First-principles data

r2SCAN and HSE06 gives CuZn2WO6 (P1) (remark: signs depend on the cell's orientation) a piezoelectric strain coefficient d31 of -2.1 pC/N, a piezoelectric strain coefficient d32 of 2.0 pC/N, a piezoelectric strain coefficient d33 of 1.3 pC/N, a piezoelectric strain coefficient d34 of -7.8 pC/N, a piezoelectric strain coefficient d35 of 1.2 pC/N and a piezoelectric strain coefficient d36 of -6.8 pC/N.
r2SCAN+rVV10 and r2SCAN predicts that W2TeSe3 (P3m1) (remark: signs depend on the cell's orientation) has a piezoelectric strain coefficient d15 of -1.6 pC/N, a piezoelectric strain coefficient d22 of 0.2 pC/N, a piezoelectric strain coefficient d31 of 0.1 pC/N and a piezoelectric strain coefficient d33 of -3.1 pC/N.
r2SCAN+U and HSE06 predicts that CoZn₂O₄ (P4₁22) (remark: signs depend on the cell's orientation) has a piezoelectric strain coefficient d14 of 0.3 pC/N.
r2SCAN+rVV10 and r2SCAN predicts that Sr₄OI₆ (P6₃mc) (remark: signs depend on the cell's orientation) has a piezoelectric strain coefficient d15 of -2.4 pC/N, a piezoelectric strain coefficient d31 of 0.6 pC/N and a piezoelectric strain coefficient d33 of -2.2 pC/N.
r²SCAN predicts that Au3SbS3 (R3c) (remark: signs depend on the cell's orientation) has a piezoelectric strain coefficient d15 of -15.1 pC/N, a piezoelectric strain coefficient d22 of -2.8 pC/N, a piezoelectric strain coefficient d31 of -2.5 pC/N and a piezoelectric strain coefficient d33 of -12.7 pC/N.
r²SCAN gives AsPO5 (P212121) (remark: signs depend on the cell's orientation) a piezoelectric strain coefficient d14 of 1.0 pC/N, a piezoelectric strain coefficient d25 of 0.4 pC/N and a piezoelectric strain coefficient d36 of 0.5 pC/N.
r²SCAN gives Bi3TiSbO9 (P21) (remark: signs depend on the cell's orientation) a piezoelectric strain coefficient d34 of -8.1 pC/N and a piezoelectric strain coefficient d36 of 2.7 pC/N.
r²SCAN predicts that Sr2GeO4 (Pna21) (remark: signs depend on the cell's orientation) has a piezoelectric strain coefficient d15 of -5.6 pC/N, a piezoelectric strain coefficient d24 of 2.2 pC/N, a piezoelectric strain coefficient d31 of 0.1 pC/N, a piezoelectric strain coefficient d32 of 0.2 pC/N and a piezoelectric strain coefficient d33 of -0.7 pC/N.
r²SCAN gives Ca3ZnO4 (Pmn21) (remark: signs depend on the cell's orientation) a piezoelectric strain coefficient d15 of 1.2 pC/N, a piezoelectric strain coefficient d24 of 1.1 pC/N, a piezoelectric strain coefficient d31 of 4.4 pC/N, a piezoelectric strain coefficient d32 of 3.8 pC/N and a piezoelectric strain coefficient d33 of -15.1 pC/N.
r²SCAN predicts that α-magnesium silver antimonide (remark: signs depend on the cell's orientation) has a piezoelectric strain coefficient d15 of 6.0 pC/N and a piezoelectric strain coefficient d31 of 3.4 pC/N.
r²SCAN gives In₅CuS₈ (F-43m) (remark: signs depend on the cell's orientation) a piezoelectric strain coefficient d14 of 0.9 pC/N.
r²SCAN gives Sc₅CuSe₈ (F-43m) (remark: signs depend on the cell's orientation) a piezoelectric strain coefficient d14 of 1.1 pC/N.
r²SCAN gives 24R-carborundum (R3m) (remark: signs depend on the cell's orientation) a piezoelectric strain coefficient d15 of 0.2 pC/N, a piezoelectric strain coefficient d22 of 0.0 pC/N, a piezoelectric strain coefficient d31 of 0.0 pC/N and a piezoelectric strain coefficient d33 of 0.0 pC/N.
r²SCAN gives RhSi₃P₃ (P2₁) (remark: signs depend on the cell's orientation) a piezoelectric strain coefficient d14 of -0.4 pC/N, a piezoelectric strain coefficient d16 of -0.1 pC/N, a piezoelectric strain coefficient d21 of 0.4 pC/N, a piezoelectric strain coefficient d22 of 0.0 pC/N, a piezoelectric strain coefficient d23 of -0.1 pC/N and a piezoelectric strain coefficient d25 of 0.4 pC/N.
r2SCAN+rVV10 and r2SCAN predicts that Mg2Cd3TeS4 (I-4m2) (remark: signs depend on the cell's orientation) has a piezoelectric strain coefficient d15 of -9.5 pC/N and a piezoelectric strain coefficient d31 of -6.7 pC/N.
r2SCAN+U and HSE06 gives Ag2NiVS4 (P-42m) (remark: signs depend on the cell's orientation) a piezoelectric strain coefficient d14 of 4.6 pC/N and a piezoelectric strain coefficient d36 of 1.3 pC/N.